Cs2Mg(H2P2O7)2·2H2O (P-1, no. 2) by r²SCAN -> Pugh's ductility index (B/G) 1.93, speed of sound (longitudinal) 3.79 km/s, speed of sound (transverse waves) 2.10 km/s, v_m 2.34 km/s, Debye temperature θ_D 300 K, minimum lattice thermal conductivity 0.82 W/(m·K)